Relaxed structures from a DFT study of these cases:
- cleavage on the (210) plane of Ir (Fm-3m)
- the (210) surface of Ir (Fm-3m)

They can include metastable forms, forms that only their symmetry keeps from distorting, and reference structures, such as a clean host or a free molecule. Many lattices were held, and may come from another functional. Learned potentials proposed many of the starting structures, and made any amorphous part.

A slab (18 Ir atoms), relaxed in r2SCAN with the first 4 atoms held:
18
Lattice="3.8435 0 0 1.9217 4.2971 0 0 0 27.1" pbc="T T F"
Ir 1.922 0.859 12.266
Ir 3.843 2.578 13.125
Ir 0 0 13.985
Ir 1.922 1.719 14.844
Ir 1.922 1.715 6.424
Ir 3.843 3.43 7.161
Ir 3.843 0.833 7.909
Ir 1.922 2.613 8.842
Ir 1.922 0.027 9.71
Ir 3.843 1.724 10.533
Ir 1.922 3.442 11.411
Ir 3.843 3.433 15.7
Ir 3.843 0.854 16.577
Ir 1.922 2.551 17.4
Ir 3.843 4.263 18.268
Ir 3.843 1.745 19.201
Ir 1.922 3.445 19.949
Ir 1.922 0.863 20.687

A slab (36 Ir atoms), relaxed in r2SCAN with the first 8 atoms held:
36
Lattice="1.9217 4.2971 0 -5.7652 4.2971 0 0 0 27.1" pbc="T T F"
Ir -3.843 5.157 12.266
Ir 0 5.157 12.266
Ir 0 2.578 13.125
Ir -1.922 6.875 13.125
Ir 0 0 13.985
Ir -1.922 4.297 13.985
Ir -1.922 1.719 14.844
Ir -3.843 6.016 14.844
Ir -1.922 1.71 6.421
Ir -3.844 6.007 6.421
Ir -3.843 3.426 7.16
Ir 0 3.426 7.16
Ir -0.001 0.829 7.91
Ir -1.922 5.126 7.91
Ir -1.921 2.61 8.842
Ir -3.843 6.907 8.842
Ir -3.844 4.323 9.709
Ir 0 4.323 9.709
Ir 0 1.723 10.533
Ir -1.922 6.02 10.533
Ir -1.922 3.438 11.411
Ir -3.844 7.736 11.411
Ir -3.843 3.437 15.699
Ir 0 3.437 15.699
Ir 0 0.856 16.578
Ir -1.921 5.153 16.578
Ir -1.921 2.553 17.401
Ir -3.843 6.85 17.401
Ir -3.844 4.266 18.268
Ir -0.001 4.266 18.268
Ir 0.001 1.75 19.2
Ir -1.921 6.047 19.2
Ir -1.922 3.449 19.951
Ir -3.844 7.746 19.951
Ir -3.843 5.165 20.689
Ir 0.001 5.165 20.689

A slab (36 Ir atoms), relaxed in r2SCAN with the first 10 atoms held:
36
Lattice="1.9217 4.2971 0 -5.7652 4.2971 0 0 0 28" pbc="T T F"
Ir -3.842 5.157 12.266
Ir 0.001 5.157 12.266
Ir 0.001 2.578 13.125
Ir -1.921 6.876 13.125
Ir -5.764 4.297 13.985
Ir -1.921 4.297 13.985
Ir -1.921 1.719 14.844
Ir -3.842 6.016 14.844
Ir -3.842 3.438 15.703
Ir 0.001 3.438 15.703
Ir -3.85 5.98 6.495
Ir -3.907 3.439 7.189
Ir 0.042 3.396 7.264
Ir -0.052 0.863 7.907
Ir -1.873 5.11 7.926
Ir -1.934 2.564 8.773
Ir -3.823 6.896 8.876
Ir -3.824 4.314 9.718
Ir -0.011 4.336 9.709
Ir -0.006 1.738 10.537
Ir -1.919 6.019 10.538
Ir -1.929 3.437 11.402
Ir -3.834 7.744 11.4
Ir 0.009 0.86 16.567
Ir -1.929 5.147 16.57
Ir -1.913 2.559 17.432
Ir -3.844 6.873 17.431
Ir -3.861 4.281 18.251
Ir 0.013 4.258 18.26
Ir -1.94 5.995 19.094
Ir 0.014 1.733 19.196
Ir -3.89 7.782 20.043
Ir -1.867 3.435 20.062
Ir -0.04 5.199 20.705
Ir -3.778 5.155 20.78
Ir -1.913 6.911 21.474
